Relaxed structures from a DFT study of SiHMe3 adsorbed on bare bixbyite Y2O3(111)

They can include metastable forms and reference structures, such as a clean host or a free molecule. Learned potentials proposed many of the starting structures, and made any amorphous part.

A slab (C3H10O72SiY48), relaxed in r2SCAN+rVV10 with the first 40 atoms held:
134
Lattice="14.9658 0 0 -7.4829 12.9608 0 0 0 29" pbc="T T F"
O -0.028 6.558 5
O -1.793 9.699 5
O 1.81 9.658 5.001
O 3.585 6.307 5.317
O -3.818 6.697 5.316
O 0.222 12.912 5.317
O 9.199 3.11 5.449
O 7.665 6.412 5.45
O 10.955 0.029 5.457
O 5.573 3.434 5.451
O 2.027 3.454 5.459
O 9.457 9.473 5.458
Y 7.277 2.026 5.811
Y 9.565 5.29 5.811
Y 5.596 5.64 5.811
Y -0.003 8.639 5.75
Y -1.866 5.791 5.893
Y 3.393 8.45 5.894
Y -1.538 11.675 5.894
Y 11.103 2.109 6.04
Y 3.754 2.286 6.041
Y 1.62 5.535 6.039
Y 7.582 8.562 6.041
Y -3.504 8.785 6.039
Y 1.873 11.597 6.039
Y 0.318 2.337 6.259
Y -5.621 11.512 6.259
Y 5.294 12.068 6.259
O 1.976 0.774 6.368
O 13.301 1.325 6.368
O 7.161 10.857 6.368
O 5.379 0.816 6.641
O 11.563 4.25 6.64
O 5.496 7.889 6.642
O -0.355 4.382 6.806
O 3.86 10.463 6.805
O -3.515 11.072 6.805
O -1.696 7.598 7.076
O 1.743 7.694 7.076
O -0.058 10.624 7.076
O 7.545 2.287 7.974
O 5.675 5.274 7.979
O 9.207 5.406 7.976
O 10.999 1.901 8.211
O 3.626 2.484 8.216
O 7.819 8.574 8.213
O 0.288 2.111 8.441
O 2.006 5.13 8.363
O -4.05 8.654 8.357
O -5.804 11.651 8.438
O 2.033 12.131 8.353
O 5.505 12.156 8.439
Y 2.135 0.876 8.836
Y 5.581 1.335 8.815
Y 13.131 1.409 8.844
Y 11.014 4.163 8.807
Y 5.851 7.456 8.808
Y 7.169 10.669 8.831
Y -0.004 4.319 9.021
Y 7.479 4.321 9.013
Y -3.746 10.8 9.015
Y 3.735 10.795 9.017
Y 9.107 1.183 9.207
Y 3.947 4.476 9.228
Y 1.827 7.232 9.206
Y 9.383 7.299 9.225
Y -2.141 7.762 9.198
Y 0.307 10.928 9.205
O -0.294 6.528 9.602
O 1.976 9.442 9.608
O -1.693 9.947 9.587
O -2.015 3.509 9.685
O 5.449 9.461 9.674
O -3.442 12.944 9.68
O 7.146 0.064 9.831
O 11.336 6.154 9.821
O 3.965 6.74 9.825
O 9.28 3.377 10.045
O 5.756 3.236 10.06
O 7.406 6.357 10.057
O 13.209 0.943 10.973
O 1.691 1.038 10.964
O 7.534 10.977 10.96
O 0.347 4.253 11.235
O -3.975 10.533 11.23
O 3.632 11.129 11.221
O 9.48 0.778 11.345
O 3.399 4.386 11.399
O 9.583 7.824 11.394
O 0.299 10.724 11.631
O 1.662 7.319 11.682
O -1.981 7.864 11.673
Y -0.321 6.301 11.78
Y 2.184 9.546 11.801
Y -1.869 10.087 11.765
Y 7.423 0.058 12.013
Y -1.632 3.097 12.005
Y 11.207 6.353 11.993
Y 3.858 6.529 11.995
Y 5.608 10.001 11.986
Y -3.977 12.814 11.998
Y 1.86 2.845 12.144
Y 9.016 9.926 12.139
Y 11.542 0.177 12.152
Y 9.368 2.999 12.209
Y 5.403 3.342 12.225
Y 7.684 6.611 12.223
Y 7.475 12.959 12.287
O 7.309 2.216 12.602
O -2.033 5.183 12.582
O 9.388 5.207 12.587
O 5.763 5.523 12.592
O 4.015 8.61 12.593
O -1.965 12.126 12.587
O 3.814 1.94 12.726
O 11.368 2.322 12.747
O 7.258 8.687 12.722
O 0.021 2.078 13.043
O -5.694 11.9 13.038
O 5.664 11.931 13.052
H 2.09 12.064 13.384
H 0.965 9.533 14.49
H 2.754 9.437 14.584
H -0.535 12.184 14.807
Si 1.941 11.789 14.864
C 1.858 9.922 14.995
H 7.83 0.716 15.152
H 4.355 12.102 15.264
C 0.328 12.599 15.341
H 10.952 0.641 15.557
C 3.435 12.517 15.691
H 1.779 9.612 16.039
H 0.133 12.466 16.409
H 3.428 12.315 16.765

A slab (C3H10O72SiY48), relaxed in r2SCAN+rVV10 with the first 40 atoms held:
134
Lattice="14.9658 0 0 -7.4829 12.9608 0 0 0 29" pbc="T T F"
O -0.028 6.558 5
O -1.793 9.699 5
O 1.81 9.658 5.001
O 3.585 6.307 5.317
O -3.818 6.697 5.316
O 0.222 12.912 5.317
O 9.199 3.11 5.449
O 7.665 6.412 5.45
O 10.955 0.029 5.457
O 5.573 3.434 5.451
O 2.027 3.454 5.459
O 9.457 9.473 5.458
Y 7.277 2.026 5.811
Y 9.565 5.29 5.811
Y 5.596 5.64 5.811
Y -0.003 8.639 5.75
Y -1.866 5.791 5.893
Y 3.393 8.45 5.894
Y -1.538 11.675 5.894
Y 11.103 2.109 6.04
Y 3.754 2.286 6.041
Y 1.62 5.535 6.039
Y 7.582 8.562 6.041
Y -3.504 8.785 6.039
Y 1.873 11.597 6.039
Y 0.318 2.337 6.259
Y -5.621 11.512 6.259
Y 5.294 12.068 6.259
O 1.976 0.774 6.368
O 13.301 1.325 6.368
O 7.161 10.857 6.368
O 5.379 0.816 6.641
O 11.563 4.25 6.64
O 5.496 7.889 6.642
O -0.355 4.382 6.806
O 3.86 10.463 6.805
O -3.515 11.072 6.805
O -1.696 7.598 7.076
O 1.743 7.694 7.076
O -0.058 10.624 7.076
O 7.545 2.288 7.975
O 5.675 5.274 7.979
O 9.207 5.406 7.976
O 10.999 1.901 8.211
O 3.626 2.484 8.217
O 7.819 8.574 8.213
O 0.288 2.111 8.442
O 2.006 5.129 8.363
O -4.05 8.654 8.357
O -5.804 11.651 8.438
O 2.032 12.131 8.353
O 5.504 12.156 8.439
Y 2.135 0.876 8.836
Y 5.581 1.335 8.815
Y 13.132 1.409 8.843
Y 11.014 4.163 8.807
Y 5.85 7.456 8.808
Y 7.169 10.67 8.831
Y -0.004 4.319 9.02
Y 7.479 4.322 9.013
Y -3.746 10.8 9.015
Y 3.735 10.795 9.017
Y 9.107 1.184 9.206
Y 3.947 4.476 9.228
Y 1.827 7.232 9.205
Y 9.383 7.299 9.225
Y -2.141 7.762 9.198
Y 0.307 10.928 9.205
O -0.294 6.528 9.602
O 1.977 9.442 9.608
O -1.693 9.947 9.587
O -2.015 3.509 9.685
O 5.448 9.461 9.675
O -3.442 12.944 9.68
O 7.146 0.064 9.831
O 11.336 6.154 9.821
O 3.965 6.74 9.825
O 9.28 3.377 10.045
O 5.756 3.236 10.06
O 7.406 6.357 10.057
O 13.209 0.943 10.973
O 1.69 1.038 10.965
O 7.533 10.978 10.96
O 0.347 4.253 11.235
O -3.976 10.533 11.23
O 3.631 11.129 11.222
O 9.48 0.779 11.344
O 3.399 4.386 11.399
O 9.582 7.824 11.394
O 0.298 10.724 11.632
O 1.661 7.319 11.682
O -1.981 7.864 11.673
Y -0.321 6.301 11.78
Y 2.183 9.546 11.801
Y -1.869 10.087 11.765
Y 7.423 0.057 12.014
Y -1.632 3.097 12.003
Y 11.207 6.354 11.992
Y 3.858 6.529 11.995
Y 5.607 10.001 11.986
Y -3.977 12.814 11.998
Y 1.861 2.845 12.144
Y 9.016 9.926 12.139
Y 11.541 0.177 12.152
Y 9.368 2.999 12.209
Y 5.403 3.342 12.225
Y 7.684 6.611 12.222
Y 7.475 12.959 12.287
O 7.309 2.216 12.602
O -2.033 5.183 12.582
O 9.388 5.206 12.587
O 5.763 5.523 12.592
O 4.015 8.609 12.593
O -1.965 12.126 12.587
O 3.815 1.94 12.726
O 11.368 2.322 12.748
O 7.258 8.687 12.722
O 0.021 2.078 13.043
O -5.695 11.9 13.038
O 5.663 11.93 13.052
H 2.082 12.077 13.379
H 0.969 9.54 14.486
H 2.758 9.456 14.581
H -0.547 12.19 14.797
Si 1.931 11.803 14.86
C 1.86 9.936 14.99
H 7.811 0.721 15.16
H 4.343 12.121 15.275
C 0.314 12.602 15.338
H 10.937 0.663 15.546
C 3.42 12.54 15.689
H 1.784 9.627 16.035
H 0.119 12.455 16.404
H 3.404 12.348 16.765

A slab (C3H10O72SiY48), relaxed in r2SCAN+rVV10 with the first 40 atoms held:
134
Lattice="14.9658 0 0 -7.4829 12.9608 0 0 0 29" pbc="T T F"
O -0.028 6.558 5
O -1.793 9.699 5
O 1.81 9.658 5.001
O 3.585 6.307 5.317
O -3.818 6.697 5.316
O 0.222 12.912 5.317
O 9.199 3.11 5.449
O 7.665 6.412 5.45
O 10.955 0.029 5.457
O 5.573 3.434 5.451
O 2.027 3.454 5.459
O 9.457 9.473 5.458
Y 7.277 2.026 5.811
Y 9.565 5.29 5.811
Y 5.596 5.64 5.811
Y -0.003 8.639 5.75
Y -1.866 5.791 5.893
Y 3.393 8.45 5.894
Y -1.538 11.675 5.894
Y 11.103 2.109 6.04
Y 3.754 2.286 6.041
Y 1.62 5.535 6.039
Y 7.582 8.562 6.041
Y -3.504 8.785 6.039
Y 1.873 11.597 6.039
Y 0.318 2.337 6.259
Y -5.621 11.512 6.259
Y 5.294 12.068 6.259
O 1.976 0.774 6.368
O 13.301 1.325 6.368
O 7.161 10.857 6.368
O 5.379 0.816 6.641
O 11.563 4.25 6.64
O 5.496 7.889 6.642
O -0.355 4.382 6.806
O 3.86 10.463 6.805
O -3.515 11.072 6.805
O -1.696 7.598 7.076
O 1.743 7.694 7.076
O -0.058 10.624 7.076
O 7.554 2.28 7.978
O 5.684 5.272 7.977
O 9.207 5.401 7.978
O 10.994 1.896 8.213
O 3.625 2.482 8.214
O 7.821 8.575 8.214
O 0.289 2.111 8.439
O 2.006 5.126 8.357
O -4.048 8.654 8.361
O -5.804 11.65 8.441
O 2.033 12.134 8.358
O 5.504 12.156 8.439
Y 2.132 0.877 8.841
Y 5.576 1.337 8.809
Y 13.134 1.412 8.831
Y 11.01 4.159 8.807
Y 5.855 7.456 8.806
Y 7.17 10.669 8.836
Y -0.005 4.326 9.021
Y 7.48 4.317 9.016
Y -3.744 10.798 9.019
Y 3.738 10.797 9.017
Y 9.108 1.179 9.224
Y 3.948 4.475 9.218
Y 1.824 7.223 9.205
Y 9.385 7.298 9.226
Y -2.136 7.757 9.205
Y 0.306 10.927 9.2
O -0.294 6.528 9.603
O 1.972 9.445 9.594
O -1.686 9.948 9.6
O -2.017 3.507 9.675
O 5.445 9.461 9.681
O -3.442 12.945 9.682
O 7.14 0.061 9.821
O 11.333 6.148 9.821
O 3.974 6.738 9.812
O 5.754 3.234 10.055
O 9.28 3.362 10.057
O 7.408 6.354 10.058
O 13.216 0.942 10.958
O 1.688 1.043 10.969
O 7.531 10.975 10.963
O 0.341 4.252 11.228
O -3.977 10.527 11.233
O 3.618 11.128 11.233
O 9.461 0.745 11.394
O 3.4 4.387 11.384
O 9.582 7.819 11.398
O 1.682 7.311 11.629
O -1.989 7.857 11.657
O 0.314 10.736 11.672
Y -0.316 6.305 11.806
Y 2.178 9.524 11.774
Y -1.87 10.079 11.779
Y 7.376 0.072 11.993
Y -1.631 3.102 11.983
Y 11.21 6.348 11.992
Y 3.867 6.53 11.978
Y 5.601 10 11.999
Y -3.988 12.816 11.998
Y 11.565 0.185 12.138
Y 9.013 9.923 12.14
Y 1.857 2.861 12.153
Y 9.361 2.995 12.223
Y 5.393 3.347 12.221
Y 7.687 6.608 12.224
Y 14.963 0.002 12.286
O 7.292 2.222 12.589
O -2.032 5.177 12.593
O 9.388 5.201 12.592
O 5.763 5.524 12.591
O 4 8.607 12.602
O -1.982 12.122 12.581
O 3.808 1.945 12.728
O 11.372 2.328 12.719
O 7.253 8.684 12.722
O 0.01 2.084 13.046
O -5.699 11.898 13.04
O 5.665 11.941 13.038
H 1.91 5.212 13.502
H -0.146 7.252 14.097
H 0.633 4.264 14.316
C 1.411 5.024 14.463
H 2.717 8.041 14.705
H 2.156 4.613 15.151
Si 0.71 6.618 15.166
C 2.072 7.824 15.565
H 1.663 8.771 15.925
H -1.21 5.585 16.306
H 2.713 7.429 16.358
C -0.399 6.25 16.61
H -0.839 7.16 17.021
H 0.158 5.757 17.411

A slab (C3H10O72SiY48), relaxed in r2SCAN+rVV10 with the first 40 atoms held:
134
Lattice="14.9658 0 0 -7.4829 12.9608 0 0 0 29" pbc="T T F"
O -0.028 6.558 5
O -1.793 9.699 5
O 1.81 9.658 5.001
O 3.585 6.307 5.317
O -3.818 6.697 5.316
O 0.222 12.912 5.317
O 9.199 3.11 5.449
O 7.665 6.412 5.45
O 10.955 0.029 5.457
O 5.573 3.434 5.451
O 2.027 3.454 5.459
O 9.457 9.473 5.458
Y 7.277 2.026 5.811
Y 9.565 5.29 5.811
Y 5.596 5.64 5.811
Y -0.003 8.639 5.75
Y -1.866 5.791 5.893
Y 3.393 8.45 5.894
Y -1.538 11.675 5.894
Y 11.103 2.109 6.04
Y 3.754 2.286 6.041
Y 1.62 5.535 6.039
Y 7.582 8.562 6.041
Y -3.504 8.785 6.039
Y 1.873 11.597 6.039
Y 0.318 2.337 6.259
Y -5.621 11.512 6.259
Y 5.294 12.068 6.259
O 1.976 0.774 6.368
O 13.301 1.325 6.368
O 7.161 10.857 6.368
O 5.379 0.816 6.641
O 11.563 4.25 6.64
O 5.496 7.889 6.642
O -0.355 4.382 6.806
O 3.86 10.463 6.805
O -3.515 11.072 6.805
O -1.696 7.598 7.076
O 1.743 7.694 7.076
O -0.058 10.624 7.076
O 7.535 2.295 7.969
O 5.667 5.276 7.976
O 9.206 5.407 7.971
O 11.006 1.9 8.209
O 3.626 2.485 8.216
O 7.819 8.572 8.21
O 2.041 12.131 8.347
O 1.996 5.14 8.375
O -4.06 8.651 8.351
O -5.81 11.653 8.439
O 5.52 12.15 8.434
O 0.276 2.102 8.452
Y 2.142 0.884 8.818
Y 5.598 1.324 8.834
Y 11.012 4.159 8.806
Y 5.847 7.442 8.8
Y 7.173 10.666 8.808
Y 13.115 1.388 8.884
Y -0.005 4.323 9.027
Y 7.474 4.322 9.007
Y -3.744 10.797 9.008
Y 3.735 10.807 9.014
Y 9.096 1.186 9.184
Y 3.939 4.479 9.229
Y 1.827 7.268 9.225
Y 9.382 7.294 9.219
Y -2.145 7.758 9.195
Y 0.299 10.927 9.209
O -0.29 6.536 9.609
O 2.016 9.474 9.645
O -1.717 9.938 9.56
O 12.946 3.485 9.711
O 5.465 9.447 9.671
O -3.449 12.948 9.681
O 7.173 0.059 9.847
O 11.332 6.149 9.818
O 3.96 6.744 9.828
O 9.271 3.395 10.031
O 5.752 3.241 10.055
O 7.403 6.36 10.052
O 13.142 0.868 11.04
O 1.683 1.058 10.954
O 7.5 11 10.96
O 0.342 4.26 11.244
O -3.983 10.544 11.222
O 3.755 11.152 11.222
O 9.519 0.827 11.287
O 3.39 4.391 11.398
O 9.578 7.834 11.386
O 0.246 10.665 11.52
O 1.651 7.363 11.716
O -1.998 7.856 11.663
Y -0.32 6.316 11.789
Y -1.871 10.081 11.751
Y 2.197 9.667 11.872
Y 5.614 9.937 11.905
Y -1.662 3.091 12.009
Y 11.206 6.356 11.989
Y 3.83 6.537 11.997
Y -3.933 12.822 11.991
Y 1.868 2.871 12.147
Y 9.023 9.939 12.115
Y 0.057 12.927 12.096
Y 0.048 0.053 12.174
Y 9.341 3.02 12.197
Y 5.423 3.328 12.222
Y 7.676 6.611 12.216
Y 11.354 0.178 12.255
O 7.32 2.188 12.573
O -2.041 5.179 12.58
O 9.371 5.221 12.58
O 5.758 5.524 12.577
O 4.036 8.621 12.558
O -1.933 12.126 12.563
O 3.81 1.948 12.717
O 7.262 8.704 12.716
O 11.339 2.339 12.759
O 0.017 2.067 13.031
O -5.701 11.921 13
H 1.973 11.892 13.268
O 5.723 11.892 13.284
Si 5.679 11.885 14.949
H 11.818 1.027 15.076
H 3.271 12.561 15.133
H 6.261 9.493 15.179
H 4.514 9.698 15.155
H -0.113 0.694 15.3
H -6.828 12.069 15.307
C 11.719 0.003 15.46
C 5.444 10.13 15.534
C 7.249 12.618 15.63
H 11.676 0.085 16.549
H 5.424 10.079 16.625
H 7.221 12.617 16.724
